Computed values

[B3LYP-D4/C-PCM] first intermediate in the aqueous cleavage of the Si-O bond of Si(OH)F2-OH by H3PO4 with H3O⁺, 3 further explicit waters, etchant at 1 mol/L, its parts already together, associative path; at this point: adduct: Si-O distance (bond to the leaving group) = 1.677 Å
[r²SCAN+rVV10] MgCl2 on SnS2 (antiparallel heterobilayer, AbC AcB → AbC BaC sliding), site letters run upward, cations lowercase and anions uppercase, layers constrained to equal in-plane lattice constants (remark: not checked against measurements): lattice constant = 3.640 Å, biaxial strain of the SnS2 layer = -0.41 %, biaxial strain of the MgCl2 layer = 0.76 %, change in the electrostatic potential step (vacuum above minus below) = 12.6 mV, switchable 2D polarization (half the magnitude of the change in the vertical dipole per area) = 0.056 pC/m, interlayer binding energy (in AbC AcB stacking) = 12.49 meV/Å²
[DD-PBE0 on r²SCAN geometries] interstitial Mg in amorphous Nb2O5, charge state q = +2, electron chemical potential at midgap, average over the cells' most stable sites (remark: not checked against measurements; a learned potential made the glass; the glass settled further in some cells): solution energy (against a free Mg atom) = -7.18 eV
[r²SCAN on HSE06 geometries] C (Fd-3m), Al on C's site next to Al on C's site, charge +1, spin 1/2, about Cs symmetry, nucleus: C with 4 C at 1.53 to 1.56 Å, 2.4 Å from the atom with the most spin (remark: in a test radical the isotropic part was over 25% off the all-electron value): isotropic ¹³C hyperfine coupling a = 16.2 MHz, axial ¹³C hyperfine coupling b (A∥ = a + 2b) = 4.42 MHz
[DFT-HSE06] HfZrO4 (Pc), (Y_Zr + Ti_Hf) complex, polar orthorhombic phase, Hf and Zr in alternate (001) planes, charge 0, spin 1/2, about C1 symmetry, nucleus: O with 2 Hf at 2.07 to 2.12 Å, 1 Zr at 2.21 Å and 1 Y at 3.02 Å, 2.78 Å from the atom with the most spin (remark: a lower, rearranged state exists): isotropic ¹⁷O hyperfine coupling a = -4.73 MHz, axial ¹⁷O hyperfine coupling b (A∥ = a + 2b) = -4.52 MHz, quadrupole coupling eQVzz/h of ¹⁷O = 0.96 MHz, field-gradient asymmetry η = 0.60, net spin on the atom (in its Voronoi cell) = 0.025 electrons, net s spin on the atom (in its PAW sphere) = 0.001 electrons
[binary-encounter-Bethe (BEB) theory on G0W0 levels//ωB97X-D3(BJ)] gaseous ZrCl3(NEtMe), name: trichloro(ethylmethylamido)zirconium (remark: not checked against measurements): peak total electron-impact ionization cross section = 25.5 Å², electron energy at the peak of the ionization cross section = 72 eV
[LAK on r²SCAN geometries] amorphous indium-zinc oxide (5:1 In:Zn), In atom (bonded to 5 O; to 6 O without the defect; 2.47 Å from the defect) at an O vacancy holding one H (charge +1; as H on metal; the missing O was bonded to 2 In and 1 Zn; nearest metals Zn at 1.9 Å, In at 2.2 Å, In at 2.5 Å, Zn at 3.2 Å and In at 3.2 Å) (remark: such values missed their lab check, which had only other elements; a learned potential made the glass): quadrupole coupling C_Q of ¹¹⁵In = -273 MHz
[RPBE//rev-vdW-DF2] reaction SiF2I* → SiF2* + I* on Si-terminated ZrSi2(021) (axes c < a < b) (remark: not checked against measurements): reaction energy (each species adsorbed separately) = -0.83 eV
[optB88-vdW//rev-vdW-DF2] (CH3)3CN ligand loss, Mo((CH3)3CN)2(N(CH3)2)2(ads) → Mo((CH3)3CN)(N(CH3)2)2(ads) + (CH3)3CN(ads), on Mo(110) with 24.0 B atoms/nm² preadsorbed, 1.75 nm² of surface per periodic cell (remark: the same calculation in rev-vdW-DF2 missed its lab check on clean surfaces' barriers; the saddle has no imaginary mode on a rigid slab; the surface itself rearranges; the search may have missed a lower arrangement of the layer; DFT didn't follow the whole path): activation barrier from the adsorbed reactant = 1.29 eV
[r²SCAN+rVV10] initially bare tetragonal SrTiO3(001), SrO-ended, after adsorbing 5.0 HBr per nm², 1.21 nm² cell (remark: a rebuilt layer, which a real surface needn't reach): mean Bader charge before the modification (surface O bonded to 1 H of the added atoms) = -1.39 e, mean Bader charge after the modification (surface O bonded to 1 H of the added atoms) = -1.35 e, mean length of the intact back bonds to Sr, Ti before the modification (surface O bonded to 1 H of the added atoms) = 2.492 Å, mean length of the intact back bonds to Sr, Ti after the modification (surface O bonded to 1 H of the added atoms) = 2.492 Å
[DFT-r2SCAN] amorphous In-Ga oxide (In:Ga = 1:1), In atom (neighbours O at 2.05, 2.15 and 2.30 Å; nearest metal Ga at 3.18 Å; 3.12 Å from the defect) with the most spin in its sphere at an O vacancy holding one H (charge 0; as H on metal; the missing O was bonded to 3 In and 1 Ga; nearest metals Ga at 2.1 Å, In at 2.5 Å, In at 2.7 Å, In at 3.2 Å and In at 3.2 Å) (remark: not checked against measurements; a learned potential made the glass; this method's Ga and In couplings were 30 to 70% too small in two measured radicals; the isotropic part lacks core polarization; this form is never the stable one in HSE06): isotropic ¹¹⁵In hyperfine coupling = 6990 MHz, principal ¹¹⁵In hyperfine value (smallest in size) = 6888 MHz, principal ¹¹⁵In hyperfine value (middle in size) = 6889 MHz, principal ¹¹⁵In hyperfine value (largest in size) = 7192 MHz
[HSE06-D3(BJ)//r²SCAN+rVV10 with a ωB97M-V cluster correction] α-cristobalite SiO2(101) with a single-silanol density of 4.9 nm⁻², reaction O-H* + SiMe3(NHSiMe3) + MeNH2 → O-SiMe3* + SiMe3(NH2) + MeNH2 (first ligand exchange), calculated in a cell of 1.63 square nanometers (remark: r2SCAN+rVV10 missed its lab check on barriers; a higher saddle may lie on the way; a lower path may exist; the saddle covers only a later part of the step): activation barrier (from the adsorbed state) = 0.84 eV, transition-state energy (relative to the separated reactants) = -0.88 eV, overall barrier (largest rise from any state to a later one, desorption included) = 0.89 eV